amorphous phase of InGaZnO4 (3 K/ps quench), Ga atom (bonded to 4 O; 3.78 Å from the defect) at interstitial H (charge -1; as H on metal; nearest metals In at 1.8 Å, Ga at 2.1 Å, Ga at 2.6 Å, Ga at 2.8 Å and Ga at 2.8 Å) | r²SCAN (remark: not checked against measurements; a learned potential made the glass; usually not the lowest form at this charge; includes a lasting rearrangement of the glass; without the cell's charged background, about 0.2 eV higher per unit of positive charge; with the core hole its sign may differ) | initial-state Ga 1s core-level binding energy shift relative to the Ga average in the defect-free film 0.28 eV | Ga 1s binding energy shift without final-state effects, relative to the same atom in the absence of the defect -0.13 eV